crystal  space group  case  theory  remark  result
cleavage of the Ge–Ge bond in Ge(GeH3)(OH)2-GeH3 (Ge cluster model) by HF in aqueous solution  -  no added explicit waters, c(etchant) = 1 mol dm⁻³, adduct-free direct pathway  r2SCAN-D4/SMD//B3LYP-D4  this method missed its lab check  Gibbs free energy of the reactant complex relative to the separated reactants at 25 °C -8.0 kJ/mol; free-energy level of the transition state relative to the separated reactants, Ge-F bond making with Ge-Ge scission and H transfer, 25 °C 152.7 kJ/mol; G(product complex) − G(separated reactants) at 25 °C -32.6 kJ/mol
layered Ruddlesden-Popper perovskite Sr4Hf3O10  -  epitaxial (001) film at 0% misfit strain, P21/c symmetry, axes referred to the undistorted Ruddlesden-Popper cell, a ≤ b  PBEsol on r2SCAN+rVV10 geometries  this method missed its lab check; the Ruddlesden-Popper cell can't hold tilts that may lower it  high-frequency dielectric constant along a 4.28; b-axis optical permittivity 4.28; ε∞ along c 4.26
amorphous In-Ga mixed oxide with a molar In-to-Ga ratio of 2:1  -  O atom (bonded to 2 In and 1 Ga; 2.99 Å from the defect) at an O vacancy holding one H (charge +1; as H on metal; the missing O was bonded to 2 In and 2 Ga; nearest metals Ga at 2.0 Å, In at 2.0 Å, In at 2.2 Å, Ga at 2.5 Å and Ga at 3.7 Å)  r2SCAN meta-GGA  such values missed their lab check; a learned potential made the glass  ¹⁷O quadrupolar coupling constant C_Q 5.41 MHz; EFG asymmetry parameter η 0.56
monoclinic HfO2  -  H interstitial complexed with Sn substituting for Hf, M_tot = 1 μ_B at q = -2, M_tot = 0 μ_B at q = -3  DD-r2SCAN  one charge is never the lowest (negative U); the pair isn't bound at some charges; the host also self-traps holes; such values missed their lab check  0 K emission peak width (FWHM) for capture of a VBM hole by the -3 charge state 0.51 eV
SiH2I2* → SiHI2* + H* on Si-terminated IrSi(011) (b < a < c) with 19.1 Ir nm⁻² preadsorbed  -  surface cell area 1.57 nm²  harmonic transition-state theory on optB88-vdW//rev-vdW-DF2  the same calculation in rev-vdW-DF2 missed its lab check on clean surfaces' barriers; the surface itself rearranges; an adsorbed state may be short-lived; the saddle has no imaginary mode on a rigid slab  log10 of the reverse rate constant in s⁻¹ at 300 °C, per site at unit coverages -6.0
a-Al2O3 on a-InGaZnO4  -  O atom (bonded to 1 Zn at 1.94 Å and 3 In at 2.13 to 2.21 Å; 3.2 Å from the defect's centre; 3.0 Å into the amorphous InGaZnO4 from the interface) at an O vacancy with added N (charge -1; 0.1 Å into the amorphous InGaZnO4 from the interface) in a stack  HSE06 ΔSCF  atoms' shifts narrowly missed their lab check; one small model of the interface; includes a wider rearrangement of the stack  O 1s binding energy shift with respect to the same atom without the defect -0.22 eV
amorphous In-Ga-Zn-O (In:Ga:Zn = 5:1:3)  -  In atom (bonded to 6 O; 3.60 Å from the defect) at interstitial H (charge -1; as a hydroxyl; nearest metals In at 2.5 Å, In at 2.6 Å, In at 2.6 Å, Ga at 2.7 Å and Zn at 3.0 Å)  r2SCAN meta-GGA  not checked against measurements; a learned potential made the glass; it may ionize in a larger cell; metals trap two of the electrons, and in HSE06 such forms are almost never as stable as charge +1; without the cell's charged background, about 0.2 eV higher per unit of positive charge; with the core hole its sign may differ  initial-state indium 1s core-electron binding energy minus its mean value in the film without defects 0.05 eV; initial-state In 1s core-level binding energy shift relative to the same atom in the defect-free structure 0.29 eV
HfZrO4  Pc  Ga on Hf's site next to a vacancy of O, on the O site with 2 Hf + 1 Zr neighbours at a mean 2.11 Å, net spin 1 μB at charge 0 and 0 μB at charge -1  r2SCAN meta-GGA  one charge is never the lowest (negative U); one vibration describes it poorly; the host also self-traps holes; such barriers missed their lab check, and real ones can be far lower  classical activation energy for hole capture at charge -1, from the CC diagram 0.28 eV; Marcus hole-capture barrier, q = -1 0.17 eV
amorphous In-Ga-Zn-O (In:Ga:Zn = 2:1:2)  -  O atom (bonded to 2 In and 1 Zn; 3.21 Å from the defect) at an O vacancy (charge 0; the missing O was bonded to 2 In and 1 Ga; nearest metals In at 1.5 Å, In at 2.0 Å, Ga at 2.1 Å, Ga at 3.2 Å and Zn at 3.4 Å)  r2SCAN meta-GGA  such values missed their lab check; a learned potential made the glass  ¹⁷O quadrupolar coupling constant C_Q 3.88 MHz; EFG asymmetry parameter η 0.33
the aqueous cleavage of the Si-N bond of Si(NH2)(OH)2-N(SiH3)2 (a cluster model of silicon nitride) by H2PO4⁻  -  3 further explicit waters, etchant at 1 mol/L, associative path  ωB97M-V/SMD//B3LYP-D4  this method missed its lab check  Gibbs free energy of the reactant complex relative to the separated reactants at 25 °C 11.0 kJ/mol; ΔG‡(TS1) vs. separated reactants (Si–O formation, 25 °C) 26.8 kJ/mol; ΔG for forming the first intermediate, an adduct, from the separate reactants at 25 °C -16.0 kJ/mol; TS2 free energy referenced to the free reactants (H-transfer step, T = 25 °C) 19.9 kJ/mol; ΔG of the second intermediate vs. separated reactants (adduct, 25 °C) 18.4 kJ/mol; Gibbs free energy of TS3 (Si-N bond cleavage) relative to the separated reactants at 25 °C 23.7 kJ/mol
La- and Ta-codoped o-HfO2 (Pca2₁), La at 6.25% and Ta at 6.25% of the cation sublattice  -  (001) film with εxx = εyy = +2% in the film plane, one Hf28La2Ta2O64 SQS supercell, all polar units switched together via the tetragonal phase  HSE06 on r2SCAN+rVV10 geometries  not checked against measurements; the path passes a structure below both polar states; the tetragonal structure is no minimum here, so the path may pass by others  ferroelectric switching barrier 30.9 meV per formula unit
4H-SiC(000-1) with one H on each top C atom  -  recoil ejection of Si from the surface, PKA: Si with 4 Si–C bonds to the surface, depth from topmost atom: 1.70 Å, E_PKA = 17.81 eV, direction: outward normal, cell: 0.98 nm², temperature: 0 K, one trajectory  r2SCAN molecular dynamics  -  m(Si) within the atomic spheres at t = 4.98 fs 0.00 μB; m(Si) within the atomic spheres at t = 10.49 fs 0.18 μB; m(Si) within the atomic spheres at t = 15.54 fs 0.26 μB; m(Si) within the atomic spheres at t = 22.23 fs 0.21 μB; m(Si) within the atomic spheres at t = 30.23 fs 0.01 μB; m(Si) within the atomic spheres at t = 39.55 fs 0.06 μB
Ge at the Rh(111)/α-quartz SiO2(0001) coincidence interface with O-terminated SiO2  -  interfacial solute density of one atom per 0.81 nm², 13:4 surface cells in coincidence at 13.9°, SiO2 side strained by -1.5% and -1.5%  r2SCAN meta-GGA  not checked against measurements; an idealized interface, with no sites tried inside the SiO2; may depend strongly on the coverage; the host has moments that may be an artifact; the fracture surfaces are metastable; the bare oxygen-rich face may have a lower form  ΔE_seg (free surface) for a solute moving from a bulk Rh substitutional site onto the Rh fracture surface, negative if bound -1.93 eV
wurtzite-phase AlN(0001) layer between two platinum (111) contacts held at the same potential  -  8 cation planes thick, fcc Pt strained to fit the film, abrupt single-domain model, with 1 N removed and 1 O added for each outermost cation at its top interface, polarized away from the top interface, at the interface that the polarization points away from  r2SCAN+rVV10  not checked against measurements; an electrode reconstructed  interlayer spacing between the last cation layer of the film and the first electrode layer 3.07 Å; buckling of the first electrode layer 0.27 Å; areal Bader charge density of the nearer half of the electrode -2.35 e/nm²; Bader atomic charge averaged over the film's outermost O atoms -1.69 e; largest outward offset of the film's O from its terminal cation layer 0.27 Å
system of one O atom and an unsupported 1H-WSe2 monolayer with one vacant Se site in its upper face  -  arriving from the lower side, at its landing site  r2SCAN+rVV10  -  perpendicular height above the median plane of the sheet -3.30 Å; QTAIM charge of O -0.93 e; PAW-sphere magnetic moment of O 0.00 μB; smallest separation between the guest oxygen and any selenium atom of the host sheet 1.66 Å; max. atomic displacement (sheet) 0.20 Å; net spin magnetic moment μs 0.00 μB
dissociation of adsorbed CH3OH into adsorbed CH3O and H on Rh(211) with 1.7 preadsorbed Cp ligands per nm²  -  surface cell area 1.78 nm²  rev-vdW-DF2  the search may have missed a lower arrangement of the layer  O–H distance in the transition state, breaking bond 1.35 Å; magnitude of the imaginary frequency at the transition state in the rigid-slab approximation 1141 cm⁻¹; net Bader charge of the adsorbate at the transition state -0.24 e; ZPE correction to the forward barrier -0.21 eV
Sc-substituted wurtzite ZnO (cation-site fraction 8.33%) with compensating cation vacancies (cation-site fraction 4.17%)  -  no applied stress, one SQS realization with cell contents Zn42Sc4O48  DFT-LDA  the same calculation in r2SCAN+rVV10 missed its lab check  high-frequency dielectric constant perpendicular to the c axis 4.57; ε∞,∥ 4.63
Ga2O3 in the amorphous state  -  O atom (bonded to 3 Ga; 3.34 Å from the defect) at interstitial H (charge -1; as a hydroxyl; nearest metals Ga at 2.5 Å, Ga at 2.6 Å, Ga at 3.1 Å, Ga at 3.1 Å and Ga at 3.2 Å)  LAK on r2SCAN geometries  such values missed their lab check; a learned potential made the glass; metals trap two of the electrons; includes a lasting rearrangement of the glass  ¹⁷O quadrupolar coupling constant C_Q 6.10 MHz
tetragonal PbTiO3  P4mm  Au on Pb's site  DD-RSH-CAM  spin-orbit coupling matters here, and is left out; less sure for a partly filled d or f shell; this method missed its lab check  charge-state transition level (-/+) referenced to the VBM 1.40 eV; charge-state transition level (-/+) under the CBM 2.46 eV
CH3C(CH2)CH3 adsorbed on Si-terminated tetragonal WSi2(112) precovered with 14.5 Si per nm²  -  1.24 nm² cell  rev-vdW-DF2  the surface itself rearranges; an adsorbed state may be short-lived; the search may have missed a lower arrangement of the layer  net atoms-in-molecules (AIM) charge of the adsorbate -1.20 e; ΔΦ_ads -0.44 eV; highest unscaled harmonic adsorbate frequency ω_max 2991 cm⁻¹
amorphous Ga-Zn oxide (Ga:Zn = 1:2)  -  O atom (bonded to 1 Ga and 2 Zn; 3.94 Å from the defect) at an O vacancy holding two H (charge 0; as two H on metals; the missing O was bonded to 1 Ga and 3 Zn; nearest metals Ga at 1.8 Å, Zn at 2.1 Å, Zn at 2.2 Å, Zn at 3.1 Å and Zn at 3.2 Å)  LAK on r2SCAN geometries  such values missed their lab check; a learned potential made the glass; includes a lasting rearrangement of the glass  ¹⁷O quadrupolar coupling constant C_Q 3.74 MHz
adsorbate-free Mo(110)  -  O atom (bonded to 3 Mo of the surface; one of 2 alike) of reacted SO2 (split into 2 × O (on Mo) and S (on Mo)), adsorbate coverage of 0.89 per nm²  RPBE ΔSCF on r2SCAN+rVV10 geometries  not checked against measurements; other products may be lower  O 1s BE shift (after adding the work function of the surface without adsorbates, reference: O attached to S in SO2 vapor) -5.03 eV
ZrSSe (S-Zr-Se from the bottom) on SnSe2 bilayer midway between AbC AbC and AbC BcA stacking  -  anion positions in capital letters, lowest plane first, strained to remove the lattice mismatch  r2SCAN+rVV10  not checked against measurements  stacking energy relative to AbC AbC 19.87 meV per unit cell; vdW gap d_vdW (atomic plane to atomic plane) 3.221 Å; potential step ΔV (upper minus lower vacuum) -90.6 mV
Hf monomer on Pd(100)  -  -  GGA-PBEsol  the same calculation in r2SCAN+rVV10 missed its lab check on barriers  Ea for hopping along the fast-diffusion direction 1.408 eV; exchange-mechanism migration barrier of the adatom at the surface 0.594 eV
product complex of the gas-phase ligand exchange Ru(acac)2(CO)2 + SiH2I2 → Ru(acac)I(CO)2 + SiH2IOC(CH3)(CHC(CH3)(O))  -  singlet; acac: acetylacetonate  ωB97X-D3(BJ)  -  Si-O internuclear distance for the bond formed in going from reactants to products 1.72 Å; Mayer bond order for the silicon–oxygen bond established in the course of the reaction 1.60
gas-phase reaction between IrCl3 and SiCl3 yielding IrCl2 and SiCl4 by abstraction  -  -  PW6B95-D3(BJ)//ωB97X-D3(BJ)  the same calculation in ωB97M-V missed its lab check on transition metals' reaction enthalpies; strong spin-orbit coupling is left out  reaction enthalpy ΔHr (298 K) -206.0 kJ/mol
otherwise bare InP(111)A-(2 × 2) surface  -  reaction AsH3(g) + Cl* → AsH2* + HCl(g) (exchange with a surface group; the molecule's H atom bonds to the surface group's Cl atom, and the rest of the molecule stays on the surface) at a surface In atom, neighbouring P capped by H, 1.80 nm² simulation cell  transition-state theory on RPBE//r2SCAN+rVV10  not checked against measurements; the barrier may be largely the molecule's release from another site; the saddle may be that of another motion  log10(rate/s⁻¹) per free site from the gas at 1 Torr, 400 °C -4.4; log10(rate/s⁻¹) per free site from the gas at 1 Torr, 550 °C -2.9; log10(rate/s⁻¹) per free site from the gas at 1 Torr, 700 °C -1.9
initially unpassivated GaAs(110) with oxygen adsorbed to an areal density of 8.9 atoms/nm²  -  reaction H2O(g) → O(surface) + H2(g), 1.35 nm² surface cell  RPA@PBEsol//r2SCAN+rVV10  r2SCAN+rVV10 missed its lab check on metals; a rebuilt layer, which a real surface needn't reach  mean differential reaction energy over the range from zero to this coverage -0.07 eV
β-Si3N4(0001) terminated with 6.0 NH2 and 6.0 NH groups per nm²  -  reaction N-H* + SiH2(NMe2)2 → N-SiH2(NMe2)* + HNMe2 (first ligand exchange), 1.50 nm² supercell  r2SCAN+rVV10  -  highest occupied orbital energy E_HOMO of the unreacted slab (vacuum level at zero) -4.24 eV; pre-reaction slab LUMO (vs. vacuum) -0.54 eV; outward dipole change Δμ per cell (TS − initial surface) -0.34 e Å
amorphous In-Ga oxide (In:Ga = 1:1)  -  In atom (bonded to 5 O; 3.39 Å from the defect) at an O vacancy holding one H (charge +1; as H on metal; the missing O was bonded to 2 In and 2 Ga; nearest metals Ga at 2.1 Å, In at 2.2 Å, Ga at 2.4 Å, In at 2.9 Å and In at 3.4 Å)  HSE06 on r2SCAN geometries  such values missed their lab check, which had only other elements; a learned potential made the glass; the structure isn't a minimum in HSE06  C_Q(¹¹⁵In) -129 MHz
Ta(NtBu)(NEt2)3 adsorbed on Ge(100)-(2×1), with one H on each dimer atom  -  coverage 0.39 per nm², intact  r2SCAN+rVV10  -  nearest nonbonded approach of adsorbate Ta to surface H 3.58 Å; largest-magnitude change in Ta-N bond length on adsorption (signed) -0.033 Å; largest-magnitude change in C-H bond length on adsorption (signed) -0.010 Å
HfO2 in the antipolar Pbca structure, dual-substituted on the cation sublattice with 6.25% Y and 3.12% Mo  -  no applied stress, one SQS realization with cell contents Hf29Y2MoO64  r2SCAN+rVV10  -  average volume per cation 33.13 Å³